Computed values

crystal & space group & system & theory & remark & result \\
\hline
first transition state for Ga–As bond cleavage in GaCl2(H2O)-AsH2 (GaAs cluster model) by HBr in water & - & 3 further explicit waters, etchant at 1 mol/L, its parts already together, a path on which the metal first binds the new group; at this point: Ga-Br forms, Ga-O breaks and H transfer & B3LYP-D4/C-PCM & - & gallium–arsenic separation along the bond to the leaving group 2.442 angstrom; imag. freq. (abs. value) 42 cm-1; interatomic distance r(Ga-Br) for the developing bond 2.636 angstrom; angle between the forming bond and the leaving-group bond 99 degrees \\
amorphous In-Zn oxide (In:Zn = 1:1) & - & nearest metal to an H on metal at an O vacancy holding one H (charge -1; with two electrons trapped on metals) & LAK on r²SCAN geometries & such values missed their lab check, which had only other elements; a learned potential made the glass; most sites may ionize in a larger cell; some sites aren't minima in HSE06; most sites are probably less stable than at charge +1 & mean absolute ¹¹⁵In NQCC (C_Q) for 5 sites occupied by In 251 MHz; ¹¹⁵In C_Q magnitude (min. of 5 In sites) 132 MHz; maximum magnitude of the ¹¹⁵In quadrupolar coupling constant C_Q over 5 In sites 490 MHz; ¹¹⁵In C_Q magnitude std. dev. (1σ, 5 In sites) 141 MHz \\
O vacancy with added F near the SiO2/Si(001) interface (model 2) & - & 0.8 Å into the Si from interface 1 & DFT (r2SCAN) & one site in one model; not checked against measurements & binding energy (positive = bound) relative to interstitial F located 7.2 Å into the Si, with the Fermi level at the Si valence band maximum 1.43 eV; E_bind w.r.t. interstitial F lying 7.2 Å into the Si (mid-gap Fermi energy in Si, positive for exothermic binding) 1.43 eV; F binding energy referenced to an interstitial site 7.2 Å inside the Si (Fermi energy at the CBM of Si, positive if favorable) 1.54 eV \\
hexagonal titanium & P63/mmc, No. 194 & Au replacing Ti at the I2 fault, (0001) plane, & DFT (r2SCAN) & not checked against measurements; this method probably overstates the magnetism & segregation energy at the site closest to the fault plane (negative = bound) -0.325 eV \\
thermal ALD of CuAl on Al/Cu-terminated η2-CuAl(001) (axes b < c < a) from Cu(P(CH3)3)Cp, then Al(N(CH3)2)3, then H2 & - & doses: 10 Pa for 2 s then 100 Pa for 10 s then 100 Pa for 10 s, with 5 s purges & a mean-field microkinetic model on r²SCAN+rVV10//rev-vdW-DF2 (worse than guessing on published processes) & this model missed its lab check; the precursor already loosens a ligand as it lands; the model has no sink for the precursor's carbon, so any that stays limits growth; the cycles deposit an excess of the co-reactant's metal, off the film's composition; the amount may depend on the film's assumed reach; the co-reactant alone keeps depositing its own metal & net Al loading per cycle at T = 400 °C 100000 atoms/nm²; net Cu loading per cycle at T = 400 °C 26 atoms/nm² \\
P vacancy with added H near the interface of Al2O3 on In-terminated InP(001) & - & 2.0 Å into the InP from interface 1, the upper cation-terminated (001) face of InP against Al2O3 & DFT (r2SCAN) & one site in one model; the passivant doesn't stay bonded at the defect; includes a wider rearrangement of the stack; its depth differs with its charge; not checked against measurements & detachment energy of hydrogen as a free atom, with the charge state staying at +2 3.41 eV \\
rutile tin dioxide & P42/mnm, No. 136 & substitutional C impurity at the O site (CO), net spin 0 μB at charge +4 and 1 μB at charge +3, in a metastable form at charge +3 & DD-r²SCAN & it has rearranged away from the named sites; one charge is never the lowest (negative U); the same atoms are lower as another defect; an unsure charge correction; such barriers missed their lab check, and real ones can be far lower & Eb,p (classical, CC diagram, q = +3 before capture) 0.80 eV \\
a-InGaZnO (In:Ga:Zn = 1:2:1) & - & Zn atom (neighbours O at 1.90, 1.93 and 2.01 Å; nearest metal Ga at 3.18 Å; 2.15 Å from the defect) at an O vacancy holding one H (charge 0; as H on metal; the missing O was bonded to 1 In, 1 Ga and 1 Zn; nearest metals Ga at 1.8 Å, Zn at 2.2 Å, In at 2.5 Å, Zn at 3.2 Å and Ga at 3.2 Å) & HSE06 on r²SCAN geometries & a learned potential made the glass; this form is never the stable one in HSE06 & l = 0 component of the spin population in the atom's PAW augmentation sphere 0.009 electrons; p component of the local spin magnetization in the PAW sphere 0.014 electrons; d-orbital spin population in the atom's PAW sphere 0.007 electrons \\